Q: What does PBEsol on HSE06 geometries give for Be on C's site next to Mg on C's site in C (Fd-3m) (charge 0, spin 1, about C3v symmetry, nucleus: C with 4 C at 1.53 to 1.55 Å, 2.38 Å from the atom with the most spin, mean of 3 alike)?
A: The ¹³C isotropic hyperfine parameter a$_{iso}$ is 9.93 MHz, the anisotropic ¹³C HFC A$_{aniso}$ (A∥ = A$_{iso}$ + 2A_aniso) is 2.08 MHz and the ∫(ρ↑ − ρ↓) dV over the atom's Voronoi cell is 0.030 electrons.

Q: What does DD-PBE0 on HSE06 geometries give for cadmium substituting for silicon (Cd$_\text{Si}$) in 4H-silicon carbide (P6$_{3}$mc) (4H polytype, charge +1, spin 3/2, on the hexagonal site of Si, about C3v symmetry, nucleus: C with 3 Si at 1.86 Å and 1 Cd at 2.18 Å, with the most spin, mean of 4 alike)?
A: The ¹³C isotropic hyperfine parameter a$_{iso}$ is 9.73 MHz, the anisotropic ¹³C HFC A$_{aniso}$ (A∥ = A$_{iso}$ + 2A_aniso) is 12.5 MHz and the ∫(ρ↑ − ρ↓) dV over the atom's Voronoi cell is 0.427 electrons.

Task: estimate the hybrid DFT (HSE06) result for the carbon–silicon complex (C$_\text{O}$–Si$_\text{Hf}$) in hafnium dioxide (Pca2$_{1}$) (charge -1, spin 1/2, on the O site with 4 Hf at a mean 2.18 Å, about C1 symmetry, nucleus: C with 1 Si at 1.86 Å and 3 Hf at 2.32 to 2.42 Å, part of the defect and with the most spin) (remark: this charge is never the stable one; the electron may be partly the host's own).
Answer: ¹³C isotropic hyperfine parameter a$_{iso}$ 57.1 MHz, anisotropic ¹³C HFC A$_{aniso}$ (A∥ = A$_{iso}$ + 2A_aniso) 61.3 MHz, ∫(ρ↑ − ρ↓) dV over the atom's Voronoi cell 0.710 electrons, N$_{s}$↑ − N$_{s}$↓ in the atom's PAW sphere 0.020 electrons and integrated p spin density inside the atomic PAW sphere 0.351 electrons